Computed values

* zirconium(III) nitride [#225], compressed along the [110] axis, cell otherwise free to relax: r2SCAN meta-GGA (remark: past the first instability in r2SCAN) [001] lateral strain at a longitudinal compressive strain of 30% 2.6 %
* AlN(10-10), with one F on each top Al and one H on each top N, recoil ejection of F from the surface, kick along the outward normal to the F atom, which has 1 F-Al bond to the surface and is outermost, 0.93 nm² cell at 0 K: r2SCAN meta-GGA (remark: not checked against measurements) unrelaxed removal energy of neutral F (all atoms fixed) 7.17 eV
* rutile (TiO2)_16 cell with Zn occupying 1 of the Ti sites and 1 of the interstitial sites, stress-free monoclinic cell (Cm), most stable ordering examined, axes of the rutile prototype with a ≤ b, constant-strain values for one domain at 0 K: DFT-LDA (remark: the same calculation in r2SCAN+rVV10 missed its lab check; the rutile cell can't hold a distortion that may lower it; undoped rutile TiO2 comes out much too soft) isotropic average of the static dielectric tensor 116, zero-frequency relative permittivity along a 94.8, static dielectric tensor component εbb 103, static dielectric constant along c 151
* a-In–Ga–Zn–O with cation ratio In:Ga:Zn = 5:1:6, In atom (bonded to 4 O and 1 H; to 5 O without the defect; 1.88 Å from the defect) at an O vacancy holding one H (charge -1; as H on metal; the missing O was bonded to 3 In and 1 Zn; nearest metals Zn at 1.7 Å, In at 1.9 Å, In at 2.7 Å, Zn at 3.1 Å and In at 3.2 Å): r2SCAN meta-GGA (remark: not checked against measurements; a learned potential made the glass; metals trap two of the electrons, and in HSE06 such forms are almost never as stable as charge +1; without the cell's charged background, about 0.2 eV higher per unit of positive charge; with the core hole its sign may differ) initial-state In 1s core-level shift (CLS) from the mean In binding energy in the defect-free film 0.00 eV, In 1s binding energy shift without final-state effects, relative to the same atom in the absence of the defect 0.04 eV
* Al1 Ir1 [#221], neutral missing Ir atom: RPBE on r2SCAN geometries (remark: not checked against measurements) defect formation energy with the Ir chemical potential set to bulk Ir 0.56 eV
* an extra Ru atom in amorphous As2Se3, charge 0, mean over cells: r2SCAN meta-GGA (remark: not checked against measurements; a learned potential made the glass; the guest binds to a flaw of the glass in some cells; a lower path may be missing) migration barrier over 10 Å from the lowest-energy site 2.57 eV
* gas-phase protolysis MoH2(EtCp)2 + HI → MoH(EtCp)2I + H2: ωB97M-V//ωB97X-D3(BJ) quantum tunnelling correction factor at 100 °C from the Eckart model for the highest transition state 1.3, quantum tunnelling correction factor at 200 °C from the Eckart model for the highest transition state 1.2, quantum tunnelling correction factor at 300 °C from the Eckart model for the highest transition state 1.1, quantum tunnelling correction factor at 400 °C from the Eckart model for the highest transition state 1.1
* amorphous gallium zinc oxide with an atomic Ga:Zn ratio of 1:2, O atom (bonded to 2 Ga and 1 Zn; 3.63 Å from the defect) at interstitial H (charge -1; as a hydroxyl; nearest metals Zn at 2.3 Å, Zn at 2.4 Å, Zn at 2.4 Å, Zn at 2.7 Å and Ga at 2.9 Å): r2SCAN meta-GGA (remark: such values missed their lab check; a learned potential made the glass; it may ionize in a larger cell; metals trap two of the electrons, and in HSE06 such forms are almost never as stable as charge +1; includes a lasting rearrangement of the glass) ¹⁷O NMR quadrupolar coupling parameter C_Q 5.11 MHz, asymmetry parameter of the nuclear quadrupole interaction 0.50
* gas-phase allyl–chloride exchange CpMo(CO)2(allyl) + BCl3 → CpMo(CO)2Cl + BCl2CH2CHCH2: PW6B95-D3(BJ)//ωB97X-D3(BJ) (remark: not checked against measurements) H(products) − H(reactants) at 298 K 81.8 kJ/mol
* O diffusion along the Σ5 (210)[001] symmetric tilt grain boundary in bcc Nb: RPBE (remark: the same calculation in r2SCAN missed its lab check) segregation energy from the Nb lattice interior, most stable bulk site as reference (negative = stable segregation) -0.38 eV
* reaction Rh(acac)(cod)* + O* → Rh(acac)* + cyclo[CH(O)CH2CH2CHCHCH2CH2CH]* on Rh(111) precovered with 5.1 O per nm², 1.57 nm² cell, acac: acetylacetonate, cod: 1,5-cyclooctadiene: r2SCAN+rVV10//rev-vdW-DF2 (remark: the same calculation in rev-vdW-DF2 missed its lab check on clean surfaces' barriers; the barrier may be far too high, as the path may not begin at the reactant's lowest pose; the path may rise further; only an estimate, as no saddle converged; the slab's lower magnetic state isn't used) activation energy Ea (reference: reactants adsorbed separately) 3.25 eV
* tantalum impurity at the asymmetric Σ9 CSL boundary on (111)/(-1-15), tilted about [1-10], in fcc Cu, lowest-energy site, one solute atom per 1.00 nm²: r2SCAN meta-GGA distance between the tantalum solute and its closest copper neighbor 2.56 Å, Bader charge of the Ta solute 1.18 e, Voronoi volume VV of solute Ta 13.3 Å3
* monoclinic hafnium(IV) oxide [#14], Se-on-O substitution, charge -1, spin 1/2, on the O site with 3 Hf at a mean 2.08 Å, about C1 symmetry, nucleus: Hf with 7 O at 2.05 to 2.24 Å, 3.48 Å from the atom with the most spin: HSE06 hybrid DFT atomic spin population (Voronoi partitioning) 0.013 electrons, d-orbital spin population in the atom's PAW sphere 0.012 electrons
* Cl-transfer step from adsorbed SiCl4 to the Ni(111) surface, SiCl4* → SiCl3* + Cl*: optB88-vdW//rev-vdW-DF2 (remark: not checked against measurements) ΔE of reaction with adsorbates at infinite separation -1.42 eV
* amorphous indium zinc oxide with an atomic In:Zn ratio of 1:2, In atom (bonded to 4 O; 3.87 Å from the defect) at an O vacancy with one H 2.4 Å away (charge -1; as H on metal; the missing O was bonded to 2 In and 2 Zn; the metals nearest to the vacant site are In at 1.8 Å, Zn at 2.2 Å, In at 2.4 Å, Zn at 2.4 Å and Zn at 3.5 Å): HSE06 on r2SCAN geometries (remark: such values missed their lab check, which had only other elements; a learned potential made the glass; it may ionize in a larger cell; metals trap two of the electrons, and in HSE06 such forms are almost never as stable as charge +1) ¹¹⁵In C_Q 254 MHz
* α-cristobalite SiO2(101) with 4.9 single Si-OH groups per nm², reaction O-Co(C5H5)* + N2H4 → O-Co(NHNH2)* + CpH (co-reactant's ligand exchange; following O-H* + CoCp2 → O-Co(C5H5)* + CpH; the grafted Co is bonded to one O and one OH of the surface), lateral cell area of 1.63 nm²: r2SCAN+rVV10 (remark: its electronic state is in doubt; the reference surface isn't in its lowest form) ΔZPE of the transition state relative to the separated reactants -0.03 eV, ZPE(adsorbed state before reaction) − ZPE(separated reactants) 0.14 eV